{"formula": "silanol-terminated SiO2(101) in the α-cristobalite structure, αOH = 4.9 OH/nm² (single silanols only)", "case": "reaction O-Sn(NMe2)3* + OH → O-Sn(NMe2)2(NMeCH2)* + H2O (hydrogen abstraction by a radical; following O-H* + Sn(NMe2)4 → O-Sn(NMe2)3* + HNMe2; the grafted Sn is bonded to one O of the surface), lateral cell area of 1.63 nm²", "xc": "RPBE//r²SCAN+rVV10", "remark": "not checked against measurements; depends on whether the radical takes a hydrogen bond; the surface has already gained unpaired spins", "activation barrier from the adsorbed state [eV]": 0.45, "effective energy barrier including the desorption step (largest climb from any state to any later state) [eV]": 0.45}